Calculated properties

1. ordered In$_{0.5}$Ga$_{0.5}$S, free-standing 2D crystal, both in-plane lattice constants changed by +1.5%: CHGNet 0.3.0 (machine-learned potential) energy relative to the unstrained cell 1.869 meV/atom, mean in-plane stress, positive in tension 0.644 N/m
2. anatase titanium dioxide, +3% biaxial strain in (001), no Poisson relaxation: PET-MAD-S 1.6 (machine-learned potential) energy relative to the unstrained cell 27.77 meV/atom, mean in-plane stress, positive in tension 12.05 GPa
3. Ba3ZrTi2O9 in P4/mmm, -2.4% biaxial strain in the (001) plane: PET-OMAD-S (machine-learned potential) energy relative to the unstrained cell 17.46 meV/atom, mean in-plane stress, positive in tension -9.199 GPa
4. gallium(II) sulfide (GaS), free-standing 2D crystal, uniaxially strained in-plane by +1%, normal to a shortest lattice vector: PBE+D3(BJ) energy relative to the unstrained cell 0.592 meV/atom, uniaxial stress, positive in tension 0.809 N/m
5. GaAl2N3 in P3m1, +2% uniaxial strain along [0001]: PBEsol energy relative to the unstrained cell 5.179 meV/atom, uniaxial stress, positive in tension 7.801 GPa
6. scandium monotelluride (ScTe) in P6$_{3}$/mmc, uniaxial strain ∥ [0001]: +3%: AM05 energy relative to the unstrained cell 3.418 meV/atom, uniaxial stress, positive in tension 1.562 GPa
7. ordered Cd$_{0.5}$Zn$_{0.5}$S in P3m1, +3% biaxial strain in (10$\bar{1}$0), no Poisson relaxation: MACE-MPA-0 (machine-learned potential) energy relative to the unstrained cell 16.33 meV/atom, mean in-plane stress, positive in tension 3.494 GPa
8. Ag$_{2}$Cu$_{3}$Pt in Cm, +3% [001]/[010] shear strain: EAM (force field) energy relative to the unstrained cell 1.876 meV/atom, shear stress 1.406 GPa
9. WTi3CN3 in P3m1, +1.5% uniaxial strain along [11-20], other dimensions held: GFN1-xTB (tight binding) energy relative to the unstrained cell 3.318 meV/atom, uniaxial stress, positive in tension 6.522 GPa
10. CdPb$_{3}$S$_{4}$ in Pmmm, (001) biaxial strain, ε = +2%: PBE energy relative to the unstrained cell 5.847 meV/atom, mean in-plane stress, positive in tension 1.894 GPa
11. ordered Sn$_{0.5}$Ge$_{0.5}$Te in R$\bar{3}$m, uniaxial strain ∥ [11$\bar{2}$0]: +2%: PET-OMat-S (machine-learned potential) energy relative to the unstrained cell 1.640 meV/atom, uniaxial stress, positive in tension 0.888 GPa
12. ordered Ge$_{0.25}$Si$_{0.75}$O$_{2}$ in C2/m, (100) biaxial strain, ε = -1%: rigid-ion Morse (force field) energy relative to the unstrained cell 3.283 meV/atom, mean in-plane stress, positive in tension -6.166 GPa
13. ordered Hf$_{0.25}$Zr$_{0.75}$O$_{2}$ in P1, -4.5% biaxial strain in (001), no Poisson relaxation: MACE-MPA-0+D3(BJ) (machine-learned potential) energy relative to the unstrained cell 76.14 meV/atom, mean in-plane stress, positive in tension -22.87 GPa
14. PZT 50/50 (Pb$_{2}$ZrTiO$_{6}$) in I4mm, +2% biaxial strain in (100), no Poisson relaxation: PBEsol energy relative to the unstrained cell 7.997 meV/atom, mean in-plane stress, positive in tension 4.864 GPa
15. Ge$_{2}$NbSi$_{2}$TaTi$_{2}$ in Pmm2, (010) biaxial strain, ε = +1%: PET-OMAD-S (machine-learned potential) energy relative to the unstrained cell 2.864 meV/atom, mean in-plane stress, positive in tension 2.888 GPa
16. low cristobalite (silica), +1.12% [110]/[001] shear strain: non-SCC DFTB (tight binding) energy relative to the unstrained cell 0.375 meV/atom, shear stress 0.795 GPa
17. AgFSSr in P4/nmm, uniaxial [001] strain of -3.6%, laterally clamped: PET-OMAD-S (machine-learned potential) energy relative to the unstrained cell 5.926 meV/atom, uniaxial stress, positive in tension -2.987 GPa
18. HfO$_{6}$Sr$_{2}$Ti in Amm2, uniaxial strain ∥ [100]: +2.4%: r²SCAN energy relative to the unstrained cell 6.218 meV/atom, uniaxial stress, positive in tension 6.428 GPa
19. Ge$_{2}$N$_{2}$O in Imm2, uniaxial strain ∥ [010]: -3%: PBEsol+D3(BJ) energy relative to the unstrained cell 5.415 meV/atom, uniaxial stress, positive in tension -3.991 GPa
20. Al$_{3}$Cd$_{2}$GaS$_{8}$ in C2, (010) biaxial strain, ε = +4.5%: PBEsol energy relative to the unstrained cell 11.11 meV/atom, mean in-plane stress, positive in tension 1.783 GPa
21. barium calcium tungstate (Ba$_{2}$CaWO$_{6}$) in I4/m, (110) biaxial strain, ε = +2.4%: PBE energy relative to the unstrained cell 12.51 meV/atom, mean in-plane stress, positive in tension 5.227 GPa
22. Ge$_{4}$NiPd$_{3}$ in Pm, +2.4% biaxial strain in (001), no Poisson relaxation: MACE-MPA-0 (machine-learned potential) energy relative to the unstrained cell 13.34 meV/atom, mean in-plane stress, positive in tension 5.300 GPa
23. ordered Cd$_{0.75}$Hg$_{0.25}$Te in Cm, (100) biaxial strain, ε = +1%: Stillinger-Weber (force field) energy relative to the unstrained cell 1.623 meV/atom, mean in-plane stress, positive in tension 0.755 GPa
24. AlGa$_{2}$N$_{3}$ in Cm, (001) biaxial strain, ε = +1.5%: PBE energy relative to the unstrained cell 5.303 meV/atom, mean in-plane stress, positive in tension 4.992 GPa
25. ScGeSbTe4 in I-4m2, +0.75% biaxial strain in the (001) plane: PET-OMAD-S (machine-learned potential) energy relative to the unstrained cell 1.359 meV/atom, mean in-plane stress, positive in tension 0.974 GPa
26. AlGa$_{2}$InO$_{6}$ in Cm, (001) biaxial strain, ε = +1.6%: PBE energy relative to the unstrained cell 3.919 meV/atom, mean in-plane stress, positive in tension 3.675 GPa
27. cubic strontium disilicide, (111) biaxial strain, ε = -3%: PBEsol energy relative to the unstrained cell 20.03 meV/atom, mean in-plane stress, positive in tension -4.758 GPa
28. ordered Ga$_{0.5}$Al$_{0.5}$Sb in P3m1, uniaxial [1$\bar{1}$00] strain of +1.5%, laterally clamped: LDA energy relative to the unstrained cell 1.898 meV/atom, uniaxial stress, positive in tension 1.473 GPa
29. CdZn3O4 in P3m1, +3% uniaxial strain along [0001]: PBEsol energy relative to the unstrained cell 5.164 meV/atom, uniaxial stress, positive in tension 4.546 GPa
30. CdHf$_{4}$Pd in C2/m, uniaxial strain ∥ [010]: -3%: SevenNet-l3i5 (machine-learned potential) energy relative to the unstrained cell 2.602 meV/atom, uniaxial stress, positive in tension -1.296 GPa
31. Cd3Se3O10 in P21, -1.5% biaxial strain in the (010) plane: PET-MAD-S 1.6 (machine-learned potential) energy relative to the unstrained cell 1.880 meV/atom, mean in-plane stress, positive in tension -1.431 GPa
32. Mn$_{2}$Se$_{4}$Zn in Fd$\bar{3}$m, +2.4% biaxial strain in (001), no Poisson relaxation: MACE-MPA-0 (machine-learned potential) energy relative to the unstrained cell 8.599 meV/atom, mean in-plane stress, positive in tension 2.530 GPa